| Crystal | Space group | Method | Density [g/cm³] | Energy above competing phases [meV/atom] | Cohesive energy [eV/atom] |
|---|---|---|---|---|---|
| RaCoO2 | Cmcm | r2SCAN | 7.89 | -45 | 4.92 |